Simulation summary

6H-SiC (space group P63mc), -1.2% biaxial strain in the (11-20) plane
functional: PBE0@PBE
calculated VBM–CBM gap: 3.5 eV
measured: unstrained SiC (6H, P63mc): band gap = 2.9 eV (300 K, indirect)

Sb2SeTe2, atomically thin sheet
functional: LAK
remark: doubtful
ionization potential (IP): 4.8 eV

MoVSe4 (space group P-6m2, No. 187)
functional: r²SCAN
remark: doubtful: it includes the strain energy of another functional's geometry
E_form: -0.8 eV atom⁻¹

ordered Hf0.5Zr0.5 (space group P-6m2, No. 187)
functional: LAK
calculated VBM–CBM gap: 0.0 eV